Formula  Space group  Method  Result
Cu2Mg3(AsO4)3  C2/c  r²SCAN  46 component of the elastic stiffness tensor in Voigt notation 7.4 GPa
UIrGa5  P4/mmm  r²SCAN  density of states at the Fermi energy 0.18 per eV per atom
Ag2Au  Immm  r²SCAN  shear modulus of elasticity 29.8 GPa; elastic modulus (E) 82.6 GPa; Poisson's ratio σ 0.38; calculated density 13.2 g cm⁻³; inverse volume compressibility 119 GPa; universal anisotropy factor AU 1.2
HfI3  P63/mcm  r²SCAN+rVV10  bulk modulus 16 GPa
Y5SiTe4  I4/m  r²SCAN+rVV10  shear modulus of elasticity 36.2 GPa; elastic modulus (E) 91.8 GPa; Poisson's ratio σ 0.27; calculated density 5.78 g cm⁻³; inverse volume compressibility 65.7 GPa; universal anisotropy factor AU 1.3
EuRhIn  Pnma  r²SCAN  normalized volume derivative of the magnetic moment, (V/M)(dM/dV) 0.06; inverse volume compressibility 77.3 GPa
HfCoNiGa  F-43m  r²SCAN with spin–orbit coupling  Hf orbital moment for magnetization along the a axis -0.003 μ_B; Co orbital moment for magnetization along the a axis 0.058 μ_B; Ni orbital moment for magnetization along the a axis 0.042 μ_B
Y2Zn2Ge3  Cmcm  r²SCAN  lightness (L*) 76; a* (CIELAB colour) 0.00; CIELAB b* -2; chroma in the CIE L*a*b* colour space 2
LaFeN3  C2/m  r²SCAN  nearest-neighbour N–N distance 1.19 Å; distance between the nearest iron and nitrogen atoms 1.71 Å; distance between the nearest lanthanum and nitrogen atoms 2.51 Å
Ti5CrRh4  P4/mmm  r²SCAN  distance between the nearest titanium and chromium atoms 2.62 Å; distance between the nearest titanium and rhodium atoms 2.64 Å
BaCaV2O7  Pnma  r²SCAN shifted to the HSE06 gap  refractive index along the a axis at 589 nm 1.98; index of refraction along b at a wavelength of 589 nm 1.97; real part of the refractive index for E ∥ c at 589 nm 1.98
K2H2P2O6·2H2O  P21/c  r²SCAN  m*_DOS (electrons) 1.0 m_e; electron effective density of states (Nc) at room temperature 2.7e+19 cm⁻³; gap to the next-higher conduction band 0.21 eV; hole effective mass 8.1 m_e; density of states effective mass of holes 14 m_e; effective valence band density of states (300 K) 1.4e+21 cm⁻³